Simulation summary

CsCuPSe₂Te [P2₁/c], temperature: 300, doping: 20
functional: scattering in proportion to the density of states in r2SCAN with spin-orbit coupling
Seebeck coefficient α with DOS-proportional scattering at an n-type carrier density of 10²⁰ cm⁻³ and 300 K: -99 μV/K
Seebeck coefficient at 300 K and a hole concentration of 10²⁰ cm⁻³ (scattering rate proportional to the DOS): 91 μV/K

anti-Ruddlesden-Popper Ba₄Bi₂O, temperature: 300, bands: hse06, doping: 20
functional: Boltzmann transport with scattering in proportion to the density of states (r2SCAN's bands fitted to HSE06's, with spin-orbit coupling)
Seebeck coefficient α with DOS-proportional scattering at an n-type carrier density of 10²⁰ cm⁻³ and 300 K: -12 μV/K
Seebeck coefficient at 300 K and a hole concentration of 10²⁰ cm⁻³ (scattering rate proportional to the DOS): 5 μV/K

La2BiO2 [Cmce], temperature: 300, bands: hse06, doping: 20
functional: Boltzmann transport with scattering in proportion to the density of states (r2SCAN's bands fitted to HSE06's, with spin-orbit coupling)
Seebeck coefficient α with DOS-proportional scattering at an n-type carrier density of 10²⁰ cm⁻³ and 300 K: -170 μV/K
Seebeck coefficient at 300 K and a hole concentration of 10²⁰ cm⁻³ (scattering rate proportional to the DOS): 147 μV/K

lanthanum scandium copper antimonide La₂ScCu₃Sb₄ [I4̄2d], temperature: 300, bands: hse06, doping: 20
functional: Boltzmann transport with scattering in proportion to the density of states (r2SCAN's bands fitted to HSE06's, with spin-orbit coupling)
Seebeck coefficient α with DOS-proportional scattering at an n-type carrier density of 10²⁰ cm⁻³ and 300 K: 3 μV/K
Seebeck coefficient at 300 K and a hole concentration of 10²⁰ cm⁻³ (scattering rate proportional to the DOS): 19 μV/K

cadmium tin telluride CdSnTe₂ [I4̄2d], temperature: 300, bands: hse06, doping: 20
functional: Boltzmann transport with scattering in proportion to the density of states (r2SCAN's bands fitted to HSE06's, with spin-orbit coupling)
Seebeck coefficient α with DOS-proportional scattering at an n-type carrier density of 10²⁰ cm⁻³ and 300 K: -42 μV/K
Seebeck coefficient at 300 K and a hole concentration of 10²⁰ cm⁻³ (scattering rate proportional to the DOS): 76 μV/K

Cd₂LaLi₂Sb₄Sc [P3̄m1], temperature: 300, bands: hse06, doping: 20
functional: Boltzmann transport with scattering in proportion to the density of states (r2SCAN's bands fitted to HSE06's, with spin-orbit coupling)
Seebeck coefficient α with DOS-proportional scattering at an n-type carrier density of 10²⁰ cm⁻³ and 300 K: -133 μV/K
Seebeck coefficient at 300 K and a hole concentration of 10²⁰ cm⁻³ (scattering rate proportional to the DOS): 3 μV/K

HfSeTe [P3m1], temperature: 300, bands: hse06, doping: 20
functional: Boltzmann transport with scattering in proportion to the density of states (r2SCAN's bands fitted to HSE06's, with spin-orbit coupling)
Seebeck coefficient α with DOS-proportional scattering at an n-type carrier density of 10²⁰ cm⁻³ and 300 K: -135 μV/K
Seebeck coefficient at 300 K and a hole concentration of 10²⁰ cm⁻³ (scattering rate proportional to the DOS): 36 μV/K

STeTl₂ [Fmmm], temperature: 300, bands: hse06, doping: 20
functional: Boltzmann transport with scattering in proportion to the density of states (r2SCAN's bands fitted to HSE06's, with spin-orbit coupling)
Seebeck coefficient α with DOS-proportional scattering at an n-type carrier density of 10²⁰ cm⁻³ and 300 K: -18 μV/K
Seebeck coefficient at 300 K and a hole concentration of 10²⁰ cm⁻³ (scattering rate proportional to the DOS): 65 μV/K